Simulation summary

Crystal, Case, Method, Remark, Result
the aqueous equilibrium [VO(H2O)5]²⁺ + C2O4²⁻ ⇌ [VO(C2O4)(H2O)3] + 2 H2O, "ligand, in any protonation state: oxalate", ωB97M-V/SMD//B3LYP-D4 with no outer waters, this method missed its lab check; the method's mean absolute error on like measurements is 9.3 log units, log10 of the association constant at 25 °C 21.8; ΔG°_rxn(25 °C) -124.2 kJ mol⁻¹
aqueous-phase ligand exchange [Pd(C₃H₂O₄)(H₂O)₂] + C₃H₂O₄²⁻ → [Pd(C₃H₂O₄)₂]²⁻ + 2 H₂O, "ligand, in any protonation state: malonate", ωB97M-V/SMD//B3LYP-D4 with 12 explicit outer waters, this method missed its lab check; the method's mean absolute error on like measurements is 2.5 log units, log10 of the association constant at 25 °C 5.6; ΔG°_rxn(25 °C) -32.0 kJ mol⁻¹
reaction [Ru(C₂H₃O₂)(H₂O)₅]⁺ + C₂H₃O₂⁻ ⇌ [Ru(C₂H₃O₂)₂(H₂O)₄] + H₂O in water, "ligand, in any protonation state: acetate", PBE0-D3(BJ)/SMD//B3LYP-D4 with 12 explicit outer waters, the same calculation in ωB97M-V/SMD missed its lab check; the method's mean absolute error on like measurements is 3.3 log units, log10 of the association constant at 25 °C 4.5
aqueous equilibrium [Ce(H2PO4)2(H2O)6]⁺ + H2PO4⁻ ⇌ [Ce(H2PO4)3(H2O)6], "ligand, in any protonation state: phosphate", PBE0-D3(BJ)/SMD//B3LYP-D4 with no outer waters, the same calculation in ωB97M-V/SMD missed its lab check; the method's mean absolute error on like measurements is 10.0 log units, log10 of the association constant at 25 °C 4.1
reaction [RhCl₂(H₂O)₄]⁺ + Cl⁻ ⇌ [RhCl₃(H₂O)₃] + H₂O in aqueous solution, -, r2SCAN-D4/SMD//B3LYP-D4 with 12 explicit outer waters, the same calculation in ωB97M-V/SMD missed its lab check; the method's mean absolute error on like measurements is 2.9 log units, log10 of the association constant at 25 °C 2.1
[Ag(C₂H₈N₂)(H₂O)₂]⁺(aq) + C₂H₈N₂(aq) ⇌ [Ag(C₂H₈N₂)₂]⁺(aq) + 2 H₂O, "ligand, in any protonation state: ethylenediamine", ωB97M-V/C-PCM//B3LYP-D4 with no outer waters, the same calculation in ωB97M-V/SMD missed its lab check, log10 of the association constant at 25 °C 8.7
complexation reaction [CuI(H₂O)₃] + I⁻ → [CuI₂(H₂O)]⁻ + 2 H₂O in water, -, DLPNO-CCSD(T)/CBS//B3LYP-D4 plus ωB97M-V/SMD solvation with no outer waters, the same calculation in ωB97M-V/SMD missed its lab check; the method's mean absolute error on like measurements is 9.5 log units, log10 of the association constant at 25 °C 9.9
ligand substitution [V(H₂O)₆]³⁺ + HPO₄²⁻ → [V(H₂PO₄)(OH)(H₂O)₄]⁺ + H₂O in water, "ligand, in any protonation state: phosphate", ωB97M-V/SMD//B3LYP-D4 with 12 explicit outer waters, this method missed its lab check; the method's mean absolute error on like measurements is 2.5 log units, log10 of the association constant at 25 °C 5.2; ΔG°_rxn(25 °C) -29.4 kJ mol⁻¹
the aqueous equilibrium [Sc(C2O4)(H2O)5]⁺ + C2O4²⁻ ⇌ [Sc(C2O4)2(H2O)3]⁻ + 2 H2O, "ligand, in any protonation state: oxalate", ωB97M-V/SMD//B3LYP-D4 with 12 explicit outer waters plus a DLPNO-CCSD(T) correction found without them, the same calculation in ωB97M-V/SMD missed its lab check; the method's mean absolute error on like measurements is 2.3 log units, log10 of the association constant at 25 °C 8.0
complexation reaction [SnCl₂(H₂O)] + Cl⁻ ⇌ [SnCl₃]⁻ + H₂O in aqueous solution, -, DLPNO-CCSD(T)/CBS//B3LYP-D4 plus ωB97M-V/SMD solvation with no outer waters, the same calculation in ωB97M-V/SMD missed its lab check; the method's mean absolute error on like measurements is 9.5 log units, log10 of the association constant at 25 °C 10.0
the aqueous equilibrium [Co(C2H4NO2)2(H2O)2] + C2H4NO2⁻ ⇌ [Co(C2H4NO2)3]⁻ + 2 H2O, "ligand, in any protonation state: glycinate", r2SCAN-D4/SMD//B3LYP-D4 with 12 explicit outer waters, the same calculation in ωB97M-V/SMD missed its lab check; the method's mean absolute error on like measurements is 2.9 log units, log10 of the association constant at 25 °C 2.7
[Bi(NH₃)₃(H₂O)₅]³⁺ + NH₃ ⇌ [Bi(NH₃)₄(H₂O)₄]³⁺ + H₂O in water, -, r2SCAN-D4/SMD//B3LYP-D4 with 12 explicit outer waters, the same calculation in ωB97M-V/SMD missed its lab check; the method's mean absolute error on like measurements is 2.9 log units, log10 of the association constant at 25 °C 4.5
reaction [Mo(H₂O)₆]³⁺ + C₆H₄O₂²⁻ ⇌ [Mo(C₆H₄O₂)(H₂O)₄]⁺ + 2 H₂O in aqueous solution, "ligand, in any protonation state: catecholate", r2SCAN-D4/SMD//B3LYP-D4 with no outer waters, the same calculation in ωB97M-V/SMD missed its lab check; the method's mean absolute error on like measurements is 10.1 log units; a structure keeps a stray imaginary mode, log10 of the association constant at 25 °C 41.6
aqueous-phase ligand substitution [Ba(H₂O)₉]²⁺ + F⁻ → [BaF(H₂O)₇]⁺ + 2 H₂O, -, PBE0-D3(BJ)/SMD//B3LYP-D4 with 12 explicit outer waters, the same calculation in ωB97M-V/SMD missed its lab check; the method's mean absolute error on like measurements is 3.3 log units, log10 of the association constant at 25 °C 4.0
the aqueous equilibrium [Co(H2O)6]³⁺ + Br⁻ ⇌ [CoBr(H2O)5]²⁺ + H2O, -, ωB97M-V/SMD//B3LYP-D4 with 12 explicit outer waters plus a DLPNO-CCSD(T) correction found without them, the same calculation in ωB97M-V/SMD missed its lab check; the method's mean absolute error on like measurements is 2.3 log units; a large T1 diagnostic; a species may have a lower form, log10 of the association constant at 25 °C 5.1
ligand substitution in aqueous medium according to [Pt(C₂H₄NO₂)(H₂O)₂]⁺ + C₂H₄NO₂⁻ → [Pt(C₂H₄NO₂)₂] + 2 H₂O, "ligand, in any protonation state: glycinate", ωB97M-V/SMD//B3LYP-D4 with no outer waters, this method missed its lab check; the method's mean absolute error on like measurements is 9.3 log units, log10 of the association constant at 25 °C 23.9; ΔG°_rxn(25 °C) -136.7 kJ mol⁻¹
displacement of one H₂O from [Sc(H₂PO₄)(H₂O)₅]²⁺(aq) by H₂PO₄⁻(aq) to form [Sc(H₂PO₄)₂(H₂O)₄]⁺(aq), "ligand, in any protonation state: phosphate", LC-ωPBE-D3(BJ)/SMD//B3LYP-D4 with no outer waters, the same calculation in ωB97M-V/SMD missed its lab check; the method's mean absolute error on like measurements is 10.4 log units, log10 of the association constant at 25 °C 10.4
complexation equilibrium [Ge(H₂O)₄]²⁺(aq) + C₆H₅O₇³⁻(aq) ⇌ [Ge(C₆H₅O₇)]⁻(aq) + 4 H₂O, "ligand, in any protonation state: citrate", r2SCAN-D4/SMD//B3LYP-D4 with 12 explicit outer waters, the same calculation in ωB97M-V/SMD missed its lab check; the method's mean absolute error on like measurements is 2.9 log units, log10 of the association constant at 25 °C 17.5
binding of C₂H₃O₂⁻ to [Au(C₂H₃O₂)(H₂O)] in water to give [Au(C₂H₃O₂)₂]⁻ and H₂O, "ligand, in any protonation state: acetate", ωB97M-V/C-PCM//B3LYP-D4 with no outer waters, the same calculation in ωB97M-V/SMD missed its lab check, log10 of the association constant at 25 °C 10.5
reaction of [Pb(NH₃)(H₂O)₅]²⁺ with NH₃ in water to give [Pb(NH₃)₂(H₂O)₃]²⁺ and 2 H₂O, -, PBE0-D3(BJ)/SMD//B3LYP-D4 with 12 explicit outer waters, the same calculation in ωB97M-V/SMD missed its lab check; the method's mean absolute error on like measurements is 3.3 log units, log10 of the association constant at 25 °C 3.5
aqueous-phase ligand substitution [Pb(H₂O)₆]²⁺ + Br⁻ → [PbBr(H₂O)₄]⁺ + 2 H₂O, -, r2SCAN-D4/SMD//B3LYP-D4 with no outer waters, the same calculation in ωB97M-V/SMD missed its lab check; the method's mean absolute error on like measurements is 10.1 log units, log10 of the association constant at 25 °C 7.9
displacement of one H₂O from [Co(H₃SiO₄)(H₂O)₅]²⁺(aq) by H₃SiO₄⁻(aq) to form [Co(H₃SiO₄)₂(H₂O)₄]⁺(aq), "ligand, in any protonation state: silicate", r2SCAN-D4/SMD//B3LYP-D4 with 12 explicit outer waters, the same calculation in ωB97M-V/SMD missed its lab check; the method's mean absolute error on like measurements is 2.9 log units, log10 of the association constant at 25 °C 4.8
[Ir(H₂O)₆]³⁺ + C₂H₃N₃ ⇌ [Ir(C₂H₃N₃)(H₂O)₅]³⁺ + H₂O in water, "ligand, in any protonation state: 1,2,4-triazole", PBE0-D3(BJ)/SMD//B3LYP-D4 with no outer waters, the same calculation in ωB97M-V/SMD missed its lab check; the method's mean absolute error on like measurements is 10.0 log units, log10 of the association constant at 25 °C 12.8
displacement of one H₂O from [Au(NO₃)(H₂O)₃]²⁺(aq) by NO₃⁻(aq) to form [Au(NO₃)₂(H₂O)₂]⁺(aq), "ligand, in any protonation state: nitrate", ωB97M-V/SMD//B3LYP-D4 with 12 explicit outer waters, this method missed its lab check; the method's mean absolute error on like measurements is 2.5 log units, log10 of the association constant at 25 °C 1.4; ΔG°_rxn(25 °C) -8.0 kJ mol⁻¹